DFT results

Crystal  Space group  Case  Functional  Remark  Result
Co2VSi2  I4/mmm, tetragonal  -  DFT-HSE06  -  lowest optical phonon frequency at Γ (imaginary shown as negative) 128.2 1/cm
selenium monosulfide  P1, triclinic  +3% biaxial strain in the (001) plane  PBEsol+D3(BJ)  doubtful  harmonic average of the effective mass of holes over crystal directions 0.930 m_e
Fe3Co3Pt4  P3m1, trigonal  -  EAM (force field)  -  K_0 200 GPa
ScTaN2O  Fmmm, orthorhombic  -  DFT-PBEsol  -  E_form -1.79 eV atom⁻¹
Ga2In2Se3Te3  P2/m, monoclinic  -  vdW-DF3-opt1  doubtful: it relaxed to a cell whose proportions differ from the given one's by over 8%  E_form -0.31 eV atom⁻¹
CoAu4Mg3  I4/mmm, tetragonal  -  DFT-r2SCAN  -  net magnetization 0.24 μB/atom
Rb5RhTeO2  P4/mmm  -  DFT-r2SCAN  -  volume 34.0 Å³/atom
bismuth oxytelluride  I4/mmm, tetragonal  +1.6% biaxial strain in the (100) plane  DFT (LDA)  -  near-Fermi-level density of states (DOS, window half-width ≈ 0.2 eV) 0.070 states/eV per atom
strontium hexafluorogermanate  Fm-3m, cubic  -  SCAN  -  volume 18.6 Å³/atom
NbW5Mo2  P42/mmc  -  DFT-PBEsol  -  longitudinal wave velocity of the polycrystalline aggregate 5.561 km/s; transverse sound velocity v_t of the polycrystalline aggregate 3.031 km/s; Debye temperature Θ_D from the average sound velocity 401.3 K
1T''-niobium ditelluride  -  +4.5% biaxial strain in the (010) plane  DFT-PBEsol  -  near-Fermi-level density of states (DOS, window half-width ≈ 0.2 eV) 0.433 states/eV per atom; ΔE vs. the undeformed cell 23.93 meV/atom; mean biaxial stress (tension positive) 3.295 GPa
C12H8O4S4  C222_1, orthorhombic  +1.2% biaxial strain in the (001) plane  r²SCAN+D3(BJ)-ATM  -  ΔE vs. the undeformed cell 0.497 meV/atom; mean biaxial stress (tension positive) 0.571 GPa
Ag4Sn  R-3m, rhombohedral  -  DFT (LDA)  -  E_form 0.08 eV atom⁻¹
BaAl2Zr2O8  P-3, trigonal  -  LAK  -  volume 17.9 Å³/atom
MgCd2Zn4Te7  R3m, rhombohedral  -0.75% biaxial strain in the (0001) plane  MACE-MPA-0 (machine-learned potential)  -  ΔE vs. the undeformed cell 0.897 meV/atom; mean biaxial stress (tension positive) -0.598 GPa
WTiS2Se2  P-6m2, hexagonal  -1.2% biaxial strain in the (0001) plane  r²SCAN+D3(BJ)  -  ΔE vs. the undeformed cell 4.345 meV/atom; mean biaxial stress (tension positive) -2.841 GPa